Simulation summary

* WTi (Pbcm, orthorhombic): r²SCAN ρλ product along the least favorable axis 14.9 ×10⁻¹⁶ Ω m²
* BiYGdO$_{2}$ (I4mm, tetragonal): r²SCAN average volume per atom 21 Å³ per atom
* BiTl$_{3}$Br$_{6}$ (P2$_{1}$/c, monoclinic): r2SCAN+rVV10 mean Bader charge on thallium atoms 0.70 e, mean Bader charge on bismuth atoms 1.52 e, mean Bader charge on bromine atoms -0.60 e
* GaIrEr (Pnma, orthorhombic): r²SCAN (remark: metallic, and in good metals electrons carry most of the heat) Pugh ratio (K/G) 3.71, v$_{l}$ 3.84 km s⁻¹, S-wave velocity V$_{S}$ 1.71 km s⁻¹, average sound velocity 1.93 km s⁻¹, Debye temperature 217 K, κ$_{ph}$,min 0.58 W/(m·K)
* MnTl$_{2}$GeBr$_{6}$ (R$\bar{3}$, rhombohedral): HSE theoretical VBM–CBM gap 3.1 eV
* La3Y12Sc (P4/mmm): r²SCAN elastic tensor component C$_{11}$ 55.3 GPa, elastic tensor component C$_{12}$ 30.6 GPa, elastic tensor component C$_{13}$ 25.6 GPa, elastic tensor component C$_{33}$ 59.2 GPa, elastic tensor component C$_{44}$ 35.9 GPa, elastic tensor component C$_{66}$ 38.1 GPa
* Cu$_{5}$Mg$_{7}$Y (Imm2, orthorhombic): r²SCAN C$_{abs}$/V of a small sphere in water (400–700 nm) 21 μm²/μm³, C$_{abs}$/V of a small sphere in water (700–1350 nm) 2.6 μm²/μm³
* Fr$_{2}$NaCmCl$_{6}$ (Fm$\bar{3}$m, cubic): r2SCAN+rVV10 minimum Cm–Cl interatomic distance 2.69 Å, nearest-neighbour bond length d(Na–Cl) 2.72 Å, nearest-neighbour bond length d(Fr–Cl) 3.82 Å
* ZnIrCoNb (F$\bar{4}$3m, cubic): r²SCAN C$_{abs}$/V of a small sphere in water (400–700 nm) 6.7 μm²/μm³, C$_{abs}$/V of a small sphere in water (700–1350 nm) 3.5 μm²/μm³
* Sn$_{2}$Ga$_{2}$Zn (P4/mbm, tetragonal), 119Sn Mössbauer spectrum: r²SCAN isomer shift at Sn nuclei (CaSnO$_{3}$ or SnO$_{2}$ standard) 2.59 mm/s, Mössbauer quadrupole splitting of tin 0.50 mm/s, electric field gradient V$_{zz}$ at Sn -6.09 ×10²¹ V/m², η$_{Q}$(Sn) 0.01
* Zn$_{2}$La$_{8}$Ge (C2/m, monoclinic): r²SCAN elastic tensor component C$_{44}$ 20.7 GPa, elastic tensor component C$_{55}$ 6.4 GPa, elastic tensor component C$_{66}$ 14.5 GPa, elastic tensor component C$_{15}$ -3.9 GPa, elastic tensor component C$_{25}$ -3.8 GPa, elastic tensor component C$_{35}$ 1.4 GPa
* CrNi8Ir2 (C2/m): r²SCAN ⟨V$_{Bader}$⟩(Cr) 9.9 Å^3, ⟨V$_{Bader}$⟩(Ni) 10.7 Å^3, ⟨V$_{Bader}$⟩(Ir) 15.4 Å^3